| compound | space group | system | theory | remark | result |
|---|---|---|---|---|---|
| cubic Ca2CdH6 | #225 | - | TM | - | calculated band-gap energy 0.7 eV |
| hexagonal AgIn2 | #194 | - | LDA | - | electronic DOS in a window of about ±0.2 eV centered on the Fermi energy 0.343 states/eV per atom |
| tetragonal Cu4As | #87 | uniaxial strain ε = +1.2% along [110] | PET-OMAD-S (machine-learned potential) | without LO-TO splitting | highest Γ-point phonon frequency 197 cm⁻¹ |
| tetragonal CuBSe2 | #122 | at the lattice parameters of CuBS2 | LDA | - | calculated minimum direct energy gap 0.957 eV |
| zinc blende SiGe | #216 | - | r2SCAN | - | volume 21 Å3/atom |
| trigonal PbSiTeO6 | #149 | - | SevenNet-0 (machine-learned potential) | - | elastic stiffness constant C44 35.31 GPa; Voigt-Reuss-Hill Poisson ratio ν_VRH 0.306; longitudinal sound velocity v_l (polycrystalline) 5.182 km/s; polycrystalline shear wave velocity 2.740 km/s; Θ_D (elastic) 382.9 K |
| hexagonal CaPdP | #194 | - | PET-OMat-S (machine-learned potential) | without LO-TO splitting | highest Γ-point phonon frequency 319 cm⁻¹ |
| tetragonal SrCuPtGa2 | #119 | - | PBEsol | - | in-plane ρλ product 10.00 10⁻¹⁶ Ω m²; ρ_0λ along c 17.08 10⁻¹⁶ Ω m²; Voigt-Reuss-Hill Poisson ratio ν_VRH 0.407; longitudinal sound velocity v_l (polycrystalline) 3.363 km/s; polycrystalline shear wave velocity 1.331 km/s; Θ_D (elastic) 167.9 K |
| trigonal Ta2Nb3WC6 | #156 | - | MACE-MPA-0 (machine-learned potential) | - | volume 11 Å3/atom |
| La2W4SiGe3C2 | I4mm | +1.6% uniaxial strain along [110] | PBEsol | - | frequency of the lowest Γ-point optical mode (negative values denote imaginary frequencies) 74.58 cm⁻¹ |
| orthorhombic Be4SO3 | #38 | biaxially strained by -1% in the (001) plane | r2SCAN | - | strain energy 1.917 meV atom⁻¹; ⟨σ_∥⟩ (tension positive) -3.522 GPa |
| tetragonal LiAgSO4 | #82 | - | PBEsol+D3(BJ) | - | calculated band-gap energy 2.8 eV |
| trigonal MgSr2Sb2 | #164 | - | MS2 | doubtful: it includes the strain energy of another functional's geometry | formation energy from the elements -0.7 eV atom⁻¹ |
| orthorhombic Mg5CdS3Se3 | #25 | - | revTPSS | - | calculated band-gap energy 1.3 eV |
| trigonal In2Al4P3As3 | #156 | - | GFN1-xTB (tight binding) | - | volume 23 Å3/atom |
| orthorhombic PbCd3Se3Te | #25 | biaxially strained by -1.5% in the (010) plane | r2SCAN | - | cell length a 4.412 Å; b 9.330 Å; length of lattice vector c 6.344 Å; mass density 5.781 g/cm^3; average distance from each atom to its closest neighbor 2.706 Å; shortest center-to-vertex distance in the Se coordination polyhedron 2.637 Å |
| rhombohedral AuCrS2 | #166 | biaxially strained by +2% in the (10-10) plane, cell otherwise fixed | mBEEF | - | maximum spin magnetic moment on a single atom 3.100 Bohr magnetons |
| BaAgGa3 | I-4m2 | - | r2SCAN+rVV10 | - | electronic DOS in a window of about ±0.2 eV centered on the Fermi energy 0.412 states/eV per atom |
| rhombohedral La2Sn2Te | #166 | - | r2SCAN | - | formation energy from the elements -1.1 eV atom⁻¹ |
| monoclinic IrRhPt10 | #12 | - | PET-OMAD-S (machine-learned potential) | - | volume 15 Å3/atom |
| NbZrMo4 | F-43m | - | r2SCAN | - | formation energy from the elements 0.0 eV atom⁻¹ |
| orthorhombic GaIn4P2As3 | #44 | biaxially strained by +3% in the (001) plane | r2SCAN | - | cell length a 4.315 Å; b 4.325 Å; length of lattice vector c 28.82 Å; mass density 5.038 g/cm^3; average distance from each atom to its closest neighbor 2.575 Å; shortest center-to-vertex distance in the Ga coordination polyhedron 2.476 Å |
| Ti6GaSn2 | P-62m | - | HSE12s | - | calculated band-gap energy 0.0 eV |
| Ba2Mn2FeCoP4 | C222 | - | PET-OMat-S (machine-learned potential) | - | volume 18 Å3/atom |